[DFT-r2SCAN] ThOs₃P₂ [P6/mmm, no. 191]: in-plane strain for the best match to the AlN(0001) substrate without symmetry breaking = 3.7 %, MCIA on AlN(0001) (mismatch ≤ 2%) = 109 Å², misfit strain for the best simple lattice match to AlN(0001) = 3.7 %
[DFT-r2SCAN] TiOsP [P-62m]: in-plane strain for the best match to the AlN(0001) substrate without symmetry breaking = 0.3 %, MCIA on AlN(0001) (mismatch ≤ 2%) = 33 Å², misfit strain for the best simple lattice match to AlN(0001) = 0.3 %